formula & case & theory & remark & result \\
\hline
Cl replacing O in the TiN(001) / a-ZrO2 / TiN(001) stack with 5.2 O atoms per nm² in excess & 2.1 Å from the outermost atomic plane of the electrode at interface 1, coordinated by 1 Ti and 2 Zr, 8.6×10¹³ cm⁻² & hybrid DFT (HSE06) & one site in one model & ΔN_Bader of the electrode due to the defect (positive for electrons gained) 0.30; Bader charge of the Cl atom -0.68 e \\
interstitial fluorine in an amorphous Ta2O5 stack between TiN(001) electrodes, enriched by 5.2 O per nm² & N = 8.6×10¹³ cm⁻², 2.0 Å from the electrode's outermost plane at interface 1 & DFT (PBEsol) & one site in one model & ΔN_Bader of the electrode due to the defect (positive for electrons gained) -0.44; Bader charge of the F atom -0.64 e \\
Nb on Hf's site in a stack of amorphous HfO2 and amorphous SiO2 between TiN(001) electrodes with 1.7 more O per nm² & 2.6 Å from the electrode's outer plane at interface 1 (with the amorphous HfO2), at a site bonded to 1 N + 6 O, 8.6×10¹³ per cm² & DFT (PBEsol) & one site in one model & ΔN_Bader of the electrode due to the defect (positive for electrons gained) 0.00; Bader charge of the Nb atom 2.36 e \\
Nb on Al's site in a stack of amorphous Al2O3 between Ru(0001) electrodes & 2.1 Å from the outermost atomic plane of the electrode at interface 1, coordinated by 3 O and 2 Ru, 10.5×10¹³ cm⁻² & hybrid DFT (HSE06) & one site in one model; run without spin & ΔN_Bader of the electrode due to the defect (positive for electrons gained) 0.20; Bader charge of the Nb atom 1.98 e \\
C on O's site in a stack of amorphous HfO2 between TiN(001) electrodes & 2.3 Å from the electrode's outer plane at interface 1, at a site bonded to 2 Hf + 1 Ti, 8.6×10¹³ per cm² & DFT (PBEsol) & one site in one model; includes another atom's leaving its site & ΔN_Bader of the electrode due to the defect (positive for electrons gained) -0.73; Bader charge of the C atom -1.74 e \\
Cl_i in an m-HfO2(001) stack with Ti3AlC(001) electrodes on both sides & N = 7.5×10¹³ cm⁻², 1.9 Å from the electrode's outermost plane at interface 1 & DFT (PBEsol) & one site in one model & ΔN_Bader of the electrode due to the defect (positive for electrons gained) -0.61; Bader charge of the Cl atom -0.90 e \\